First-principles data

- bare (110) face of GaAs, surface As atom (bonded to 3 Ga, and to Ga of the adsorbate; 0.2 Å below the adsorbate-free surface's top heavy atom; one of 2 alike) beside reacted GaEt3 (split into C4H10Ga (on As) and C2H5 (on Ga)), coverage 0.74 per nm²: r2SCAN ΔSCF on r2SCAN+rVV10 geometries (remark: its lab check passed, but had no case like this; its calibration, in a metal, may not carry over; other products may be lower) E_B(As 3d5/2) (adsorbate-free surface E_vac = 0, calibrated to one experimental line) 45.67 eV
- bare (110) face of In0.5Ga0.5As, surface As atom (bonded to 2 Ga and In, and to Cl of the adsorbate; 0.6 Å below the adsorbate-free surface's top heavy atom) beside reacted Cl2 (split into Cl (on In) and Cl (on As)), coverage 0.69 per nm²: r2SCAN ΔSCF on r2SCAN+rVV10 geometries (remark: its lab check passed, but had no case like this; the alloy is an ordered stand-in; its calibration, in a metal, may not carry over; other products may be lower) E_B(As 3d5/2) (adsorbate-free surface E_vac = 0, calibrated to one experimental line) 46.69 eV